Computed values

| Crystal | Space group | System | Functional | Remark | Result |
|---|---|---|---|---|---|
| CsS4SiSm | P212121 | Cs antisite on the Sm site (CsSm), growth conditions giving the lowest defect formation energy | r²SCAN+rVV10 with HSE06 band edges | - | formation energy at the VBM for charge state -1 3.42 eV; formation energy at the VBM for charge state -2 4.99 eV |
| MgO4RhSc | Imma | (101) facet, outermost layer half a plane of Sc, subsurface Mg | DFT (r2SCAN) | - | out-of-plane displacement of outer scandium atoms (positive away from the slab centre) -0.31 Å |
| K2S2SeTh | C2/m | F dopant on a Se site (FSe), growth conditions giving the lowest defect formation energy | r²SCAN+rVV10 with HSE06 band edges | further charges may be stable | formation energy with the Fermi level at midgap -0.12 eV |
| AlCu4Ga3Se8 | P1 | (10-1) facet, outermost layer Cu2Ga2Se4, subsurface Cu2GaAlSe4, from the bulk band edges | hybrid DFT (HSE06) | - | conduction band minimum below the vacuum level 4.13 eV |
| Hf2Ge0.5Si0.5 | I4/mcm | random alloy | DFT (r2SCAN) | - | energy of mixing 0.8 meV atom⁻¹; regular solution parameter Ω 0.010 eV per shared site; density 11.95 g/cm3; departure of the cell volume from Vegard's law (positive if larger) 0.0 % |
| Ca4Si2O7F2 | P21/c | interstitial F | r²SCAN with HSE06 band edges | - | number of unpaired electrons (q = +1) 0.00; number of unpaired electrons (q = 0) 1; number of unpaired electrons (q = -1) 0.00 |
| Ba3BiRuIrO9 | Cc | (110) surface, ending in half a plane of Ba2Bi2 over O, 2 O and 2 O, from the bulk band edges | DFT (r2SCAN) | - | IP 2.96 eV |
| Ag3BiTe3 | R-3 | (10-10) surface, ending in Ag3BiTe3 over Ag3BiTe3 | r²SCAN+rVV10 | - | specific surface energy 0.44 J/m² |
| beta-gallium(III) oxide | - | In dopant on a Ga site paired with a Zr dopant on a Ga site (InGa–ZrGa) | DFT (r2SCAN) | - | binding energy of the complex for (In(Ga)-Zr(Ga))• formed from In(Ga)× + Zr(Ga)• (positive means attraction) 0.01 eV |
| AgCu2NbSe4 | P-42m | Ag antisite on the Cu site (AgCu), growth conditions giving the lowest defect formation energy | r²SCAN+rVV10 with HSE06 band edges | - | formation energy at the VBM for charge state 0 0.16 eV |
| GeIr2Mg2 | Immm | (101) facet, outermost layer half a plane of Ge, subsurface Mg | DFT (r2SCAN) | - | average surface stress (f_xx + f_yy)/2 (positive in tension) 1.4 N/m |
| zinc-blende GaAs | F-43m | Ga on As's site next to interstitial Li | hybrid DFT (HSE06) | another spin is within 0.1 eV | total magnetic moment in charge state +1 0 μB |
| PbSnTe2 | P4/mmm | (001) facet, outermost layer SnTe, subsurface PbTe, from the bulk band edges | r²SCAN+rVV10 | - | conduction band minimum below the vacuum level 3.98 eV |
| V2C (divanadium carbide) | Pnma | (100) facet, outermost layer V, subsurface C | DFT (r2SCAN) | - | average surface stress (f_xx + f_yy)/2 (positive in tension) 2.0 N/m |
| wollastonite (CaSiO3) | P-1 | (001) surface, ending in O over Ca and SiO, from the bulk band edges | DFT (r2SCAN) | - | conduction band minimum below the vacuum level 0.95 eV |
| GePtSr2 | P21/m | (001) facet, outermost layer Sr, subsurface Pt | DFT (r2SCAN) | - | WF 1.86 eV |